| Compound | Space group | System | Theory | Remark | Result | experiment |
|---|---|---|---|---|---|---|
| PtSe2 | P-3m1 | on the lattice of PtS2 | vdW-DF-cx | - | density of states within about 0.2 eV of the Fermi level 0.286 states/eV per atom | - |
| ordered Hf0.5Zr0.5N | P-6m2 | - | GGA-PBE | - | formation energy -1.71 eV per atom | - |
| KLiS | P6_3/mmc | - | GGA-PBEsol | - | formation energy -1.20 eV per atom | - |
| AlSb | Pmmn | +1.6% biaxial strain in the (100) plane | r²SCAN | doubtful | density of states within about 0.2 eV of the Fermi level 0.513 states/eV per atom; mean Fermi velocity 7.341 10⁵ m/s; energy relative to the unstrained cell 3.536 meV/atom; mean in-plane stress, positive in tension 1.504 GPa | - |
| Cu2As2S3TeSe2 | Cm | - | PET-OMAD-S (machine-learned potential) | without LO-TO splitting | highest zone-center phonon frequency 350 cm⁻¹ | - |
| Al2NP | R3m | +3% biaxial strain in the (0001) plane | rVV10 | - | energy relative to the unstrained cell 18.63 meV/atom; mean in-plane stress, positive in tension 6.106 GPa | - |
| Ba2O6PbRu | P4/mmm | - | SevenNet-l3i5 (machine-learned potential) | - | elastic constant C44 56.83 GPa | - |
| Al2LuO6Y | R32 | at 3 GPa | r²SCAN | - | volume 9.9 Å³ per atom | - |
| MoCo2 | Fd-3m | +1.5% uniaxial strain along [001] | DFT-LDA | doubtful | volume 11.4 Å³ per atom | - |
| CdMg3O6Zn2 | Cm | +2.4% biaxial strain parallel to (001), zero out-of-plane strain | HSE06@PBE | - | calculated band gap 3.04 eV | - |
| Mo3Al5 | P4/mmm | - | r²SCAN | - | calculated band gap 0.00 eV | - |
| Pb2HfSnO6 | Fm-3m | - | revPBE | - | formation energy -1.82 eV per atom | - |
| BiLi2NbO6 | Fm-3m | cell parameters taken from Li2TaNbO6 | revTPSS | - | calculated smallest direct gap 1.732 eV | - |
| SnGeS2Se2 | - | sheet | GGA-PBEsol | - | mean in-plane Young's modulus of the sheet 70.14 N/m | - |
| CdFeO2 | Pmmm | - | GGA-PBE | - | volume 12.1 Å³ per atom | - |
| S2WZr | Pmm2 | - | GGA-PBE | - | formation energy -0.76 eV per atom | - |
| Ge2SiTa | P3m1 | - | PET-OMAD-S (machine-learned potential) | - | volume 22.1 Å³ per atom | - |
| KLiNbO6Ta | R3 | - | GGA-PBEsol | - | calculated smallest direct gap 2.711 eV | - |
| ordered CaCl1.5Br0.5 | P-6m2 | - | GGA-PBE | - | mean electron effective mass 0.51 electron masses | - |
| Li3Ga3VO8 | C2/m | - | PBE+U | - | formation energy -2.30 eV per atom | - |
| CaEuMn4P4 | P2/m | biaxial ε∥ = +0.8%, (001) plane | GGA-PBE | doubtful | density of states within about 0.2 eV of the Fermi level 0.717 states/eV per atom; spin polarisation near the Fermi level 21.06 % | - |
| Ca3Cu2FeO6 | P4/mmm | - | GGA-PBEsol | - | volume 11.6 Å³ per atom | - |
| B2 NiGa | Pm-3m | - | GGA-PBEsol | - | formation energy -0.42 eV per atom | formation enthalpy = -91 kJ/mol (B2) |
| MoSSe | P-6m2 | at 1 GPa | GFN1-xTB (tight binding) | doubtful: it relaxed to a cell whose proportions differ from the given one's by over 8% | volume 18.6 Å³ per atom | - |